1. 5-layer stack of WS2 in AbA CaC AbA CaC AcA stacking, sites lettered from the bottom, anions in capitals: r2SCAN+rVV10 (remark: not checked against measurements) ΔV (electrostatic potential averaged over atomic sites, layer 5 − layer 4, counted from the bottom) -7.2 mV, interlayer charge transfer (electrons moving from layer 4 up to layer 5) 0.10 ×10¹² cm⁻²
2. a 5-layer stack of MoS2 in AbA BcB AbA BaB AbA stacking, sites lettered from the bottom, anions in capitals: r2SCAN+rVV10 (remark: not checked against measurements) ΔV (electrostatic potential averaged over atomic sites, layer 5 − layer 4, counted from the bottom) -7.4 mV, interlayer charge transfer (electrons moving from layer 4 up to layer 5) 0.07 ×10¹² cm⁻²
3. 5-layer stack of WSe2 in AbA BcB AbA BcB CaC stacking, sites lettered from the bottom, anions in capitals: r2SCAN+rVV10 (remark: not checked against measurements) ΔV (electrostatic potential averaged over atomic sites, layer 5 − layer 4, counted from the bottom) -54.7 mV, interlayer charge transfer (electrons moving from layer 4 up to layer 5) 1.49 ×10¹² cm⁻²
4. 5-layer stack of BN in Ab Ca Ac Cb Bc stacking, sites lettered from the bottom, anions in capitals: r2SCAN+rVV10 (remark: not checked against measurements) ΔV (electrostatic potential averaged over atomic sites, layer 5 − layer 4, counted from the bottom) -22.4 mV, interlayer charge transfer (electrons moving from layer 4 up to layer 5) 0.17 ×10¹² cm⁻²